Calculations on TcNi2B2(112) (C2/m, no. 12) (without spin polarization) with r2SCAN meta-GGA yield a work function of 5.2 eV.